Calculated properties

With r²SCAN, we obtain for an O atom (bonded to 2 In and 1 Zn; 3.96 Å from the defect) at interstitial H (charge +1; as a hydroxyl; nearest metals Zn at 2.7 Å, Zn at 2.7 Å, Zn at 2.7 Å, Zn at 3.5 Å and In at 3.8 Å) in amorphous InGaZnO4 of low density (5.24 g/cm³) (remark: not checked against measurements; a learned potential made the glass; without the cell's charged background, about 0.2 eV higher per unit of positive charge; with the core hole its sign may differ) an initial-state oxygen 1s core-electron binding energy minus its mean value in the film without defects of -0.63 eV and an O 1s binding energy shift in the initial-state approximation, relative to the same atom without the defect of 0.21 eV.